Simulation summary

[EV93] PbZrO3 in Amm2, +4.5% shear strain between [100] and [010]: hole mass (harmonic mean over directions) = 0.653 m_e
[DFT-LDA] Sn₂MgBr₆ in C2/m: hole mass (harmonic mean over directions) = 0.960 m_e, shear modulus (Hill average) = 11.95 GPa, Young's modulus (Hill average) = 31.67 GPa, Poisson's ratio (Hill average) = 0.326
[mTASK] C₃₂H₃₄N₂O₂S₂ in P-1 (remark: doubtful): hole mass (harmonic mean over directions) = 5.877 m_e
[DFT (PBEsol)] BaBiCuSe3 in Cmcm (remark: doubtful): hole mass (harmonic mean over directions) = 1.220 m_e
[r²SCAN+rVV10] Zn2SnSiP4 in I-4: hole mass (harmonic mean over directions) = 0.252 m_e
[HSEsol] ordered Mg₀.₇₅Hg₀.₂₅Se in Pmm2, lattice fixed to that of Cd₃HgSe₄ (remark: doubtful): hole mass (harmonic mean over directions) = 0.699 m_e
[GAM] Bi2WO6 in Aea2, -4.5% biaxial strain in the (001) plane, other dimensions held (remark: doubtful): hole mass (harmonic mean over directions) = 2.910 m_e
[mTASK] Ga₂S₃ in I4₁md, +2% strain along the [001] axis, no transverse cell relaxation: hole mass (harmonic mean over directions) = 0.777 m_e
[r²SCAN+D3(BJ)-ATM] C₄H₈N₂O₂Se in P-1, pressurized to 3 GPa: hole mass (harmonic mean over directions) = 2.739 m_e
[r2SCAN meta-GGA] CuMgRbTe₂ in I-4m2, +3% [110] uniaxial strain (remark: doubtful): hole mass (harmonic mean over directions) = 0.667 m_e
[BEEF-vdW] IrSi₄O₁₀ in P4/ncc: hole mass (harmonic mean over directions) = 3.356 m_e, largest spin moment on one atom = 1.819 μB
[DFT-LDA] C₅₀H₅₆F₄N₄O₂ in P-1: hole mass (harmonic mean over directions) = 2.447 m_e
[DFT (PBEsol)] Pb2CaB6O12 in R-3: hole mass (harmonic mean over directions) = 1.622 m_e, median energy of the optical transitions = 8.279 eV
[LDA (VWN)] TlIrNbLi in F-43m: hole mass (harmonic mean over directions) = 0.250 m_e
[HSE06 hybrid DFT] HfAg₂BaTeS₂Se in P1 (remark: doubtful): hole mass (harmonic mean over directions) = 0.684 m_e
[r²SCAN-L] Cd5ZnSTe5 in P3m1: hole mass (harmonic mean over directions) = 0.270 m_e